Simulation summary

- adsorbate-free TiN(100), ordered monolayer of the thiol C11H25NS (R-SH → RS* + ½ H2, R = 11-aminoundecyl), 4.48 molecules per nm², 2 per cell: BEEF-vdW on rev-vdW-DF2 geometries (remark: this kind of calculation missed its lab check; such changes were mostly too negative) work function shift relative to the uncoated surface 1.29 eV
- gas-phase oxidative addition Pt(CH3)2(cod) + H2S → PtH(CH3)2(cod)(SH), cod: 1,5-cyclooctadiene: transition-state theory with Eckart tunneling on ωB97M-V//ωB97X-D3(BJ) (remark: this method missed its lab check on rates; part of the path wasn't followed, so the barrier may be higher; may be far slower at low pressure) base-10 logarithm of the high-pressure-limit probability of reaction per collision at 100 °C -17.8, base-10 logarithm of the high-pressure-limit probability of reaction per collision at 200 °C -15.0, base-10 logarithm of the high-pressure-limit probability of reaction per collision at 300 °C -13.1, base-10 logarithm of the high-pressure-limit probability of reaction per collision at 400 °C -11.8
- interstitial Si near the interface of SiO2 on Si(001) (model 3), 5.4 Å into the Si from interface 1, bonded to 4 Si at charge +2, bonded to 4 Si at charge -1: TASK (remark: one site in one model; one charge is only metastable; the defect moves or rebonds away from this site; the same calculation in HSE06 missed its lab check) ε(0/-1) − E_VBM, Si 1.09 eV
- short-circuited Ru(0001)/ZrO₂(111)/Ru(0001) capacitor with a polar Pca2_1 film, 6 cation planes thick, hcp Ru strained to fit the film, abrupt single-domain model, polarization counted from cubic fluorite, polarized from bottom to top, with one O vacancy just under cation plane 6 from the bottom (by its place in the cubic fluorite), on a site that is fourfold in the bulk, one per 46 Å², neutral cell: r2SCAN+rVV10 (remark: not checked against measurements; includes a slide or shear of the stack; includes the electrode's rearranging) vacancy creation energy referred to O₂ at 0 K, with no correction 5.57 eV
- β-ZrF₄ (1̄11) surface, ligand transfer F* + Al(C2H5)3 → C2H5* + AlF(C2H5)2, which hands C2H5 to a top Zr atom (originally bonded to 6 F), 1.80 nm² cell: ωB97M-V//r2SCAN+rVV10 (remark: r2SCAN+rVV10 missed its lab check on barriers; a higher saddle may lie on the way; a lower path may exist) intrinsic activation energy (relative to the adsorbed reactant) 0.28 eV, transition-state energy relative to the separated reactants -0.73 eV, transition-state energy relative to the adsorbed products 0.14 eV
- tetragonal P42/nmc ZrO₂ with Ba and W substituting 3.12% and 3.12% of the cations, respectively, stress-free, one quasi-random Zr30BaWO64 cell: PBEsol (remark: the same calculation in r2SCAN+rVV10 missed its lab check; functionals disagree widely) average low-frequency dielectric constant at constant strain 57.5, lowest principal static κ at fixed strain 22.7, middle eigenvalue of the static dielectric tensor at fixed strain 61.7, maximum principal static dielectric constant, strain-clamped 88.2
- outward diffusion of H at the Si-terminated MnP-type RhSi(011) surface, axes b < a < c, the most weakly bound atom of an adsorbed layer of 10.1 H atoms/nm² (8 per cell), with the others left on the surface, from its most stable site up to 2.15 Å deep to that on the surface, no tunneling: RPBE + harmonic transition-state theory on rescaled rev-vdW-DF2 geometries and vibrations (remark: not checked against measurements) log₁₀ rate constant (s⁻¹) at 200 °C 11.4, log₁₀ rate constant (s⁻¹) at 300 °C 11.7, log₁₀ rate constant (s⁻¹) at 400 °C 11.9
- zinc-blende InP [F-43m], P on In's site next to P on In's site, charge +1, spin 1/2, about C1 symmetry: HSE06 (remark: this charge is never the stable one) total indium spin population 0.17 electrons, total phosphorus spin population 0.83 electrons
- tetragonal diplatinum silicide [No. 139], free-standing 3.08 nm thick (001) film, 21 atomic layers, both faces Si-terminated, 300 K, current along [110]: r2SCAN (remark: not checked against measurements) Sharvin conductance per unit width with EF shifted by -0.2 eV 16.4 G₀/nm, Sharvin conductance per unit width with EF shifted by -0.1 eV 15.0 G₀/nm, Sharvin conductance per unit width with EF shifted by +0.1 eV 14.9 G₀/nm, Sharvin conductance per unit width with EF shifted by +0.2 eV 14.3 G₀/nm
- product complex of the vapor-phase ligand redistribution PtF₆ + In(CH₃)₃ → Pt(CH₃)F₅ + In(CH₃)₂F, triplet: ωB97X-D3(BJ) net unpaired spin population on the atoms from the first reactant 0.20
- cubic ordered Mg₀.₇₅Cd₀.₂₅Te [No. 215], Mo_{Mg} center, an ordered alloy: r2SCAN+rVV10 net atomic charge of Mo from Bader analysis, defect charge state +2 0.97 e, net atomic charge of Mo from Bader analysis, defect charge state +1 0.92 e, net atomic charge of Mo from Bader analysis, defect charge state -1 0.54 e
- substitutional Hf on the Ta site in amorphous Ta₅₀N₃₂O₁₈, mean over sites: PBEsol on r2SCAN geometries (remark: not checked against measurements; a learned potential made the glass) substitutional energy with respect to bulk hafnium and bulk tantalum -0.66 eV
- amorphous In-Ga-Zn-O (In:Ga:Zn = 1:3:6), O atom (bonded to 1 In, 1 Ga and 1 Zn; 3.21 Å from the defect) at an O vacancy holding one H (charge +1; as H on metal; the missing O was bonded to 1 Ga and 2 Zn; nearest metals Zn at 1.8 Å, Ga at 1.8 Å, Ga at 2.8 Å, Zn at 2.9 Å and Zn at 3.4 Å): r2SCAN (remark: not checked against measurements; a learned potential made the glass; without the cell's charged background, about 0.2 eV higher per unit of positive charge; with the core hole its sign may differ) initial-state chemical shift of the O 1s binding energy from its mean in the defect-free film 0.31 eV, O 1s binding energy shift in the initial-state approximation, relative to the same atom without the defect 0.06 eV
- intermediate of the gas-phase ligand exchange Sc(acac)3 + AlH3 → ScH(acac)2 + AlH2(acac), singlet, with both the old and the new bonds, off the path; acac: acetylacetonate: ωB97M-V//ωB97X-D3(BJ) (remark: not checked against measurements) enthalpy at 298 K with respect to the infinitely separated reactants -112.1 kJ mol⁻¹
- RhO(acac)(a) → RhO(a) + acac(a) on rhodium(100), acac: acetylacetonate: optB88-vdW//rev-vdW-DF2 (remark: this method puts whole depositions too far uphill) surface reaction energy ΔE, each adsorbate in its own cell 0.36 eV
- interstitial O near the interface of amorphous HfO2 on amorphous InGaZn4O7, 0.3 Å into the amorphous HfO2 from interface 2, bonded to 1 O at charge +2, bonded to 1 Hf + 1 In + 1 Zn at charge -2, Fermi level at the VBM of amorphous InGaZn4O7, against O2 molecules: r2SCAN (remark: one site in one model; includes a wider rearrangement of the stack; its depth differs with its charge; not checked against measurements) defect formation energy in charge state +1 -0.06 eV